DFT results

We ran PBE+U on NbCr3Ag2O8 (space group R-3m, No. 166) and found that its largest spin moment on one atom is 3.000 μB.

When YAlN2 (space group C2/m) is calculated with PBEsol, the volume is 12 Å³ per atom.

When AuAl3 (space group Fm-3m) (on the lattice of AuGa3) is calculated with PBEsol, the mean Fermi velocity is 10.53 10⁵ m/s.

We ran LDA on Co6WTa (space group P-6m2, No. 187) ((0001) in-plane biaxial strain of +1.5%) and found that its strain normal to the (0001) plane is -0.979 %.